DFT results

Formula; Space group; System; Functional; c-axis lattice thermal conductivity at 300 K (BTE, PBEsol) [W/m-K]
LuCuO2; R-3m; temperature: 300; PBEsol; 15.69
spinel magnesium cobaltite; -; temperature: 300; PBEsol; 50.76
K5AlO4; Pbca; temperature: 300; PBEsol; 0.76
ordered K0.75Li0.25Si; Pnma; temperature: 300; PBEsol; 0.54
Cu2SiTe3; Cc; temperature: 300; PBEsol; 7.21
Sn2GeTe3; P3m1; temperature: 300; PBEsol; 1.74
potassium aluminate; Pna2_1; temperature: 300; PBEsol; 2.26
zinc-blende Ge0.5Si0.5; F-43m; temperature: 300; PBEsol; 113.89
NaCu3TiSe4; P-43m; temperature: 300; PBEsol; 1.32
Be2GeO4; Pnma; temperature: 300; PBEsol; 32.01
Al2WO6; P-31m; temperature: 300, grain: 20; PBEsol; 25.43
Ba3(AsO4)2; R-3m; temperature: 300; PBEsol; 1.02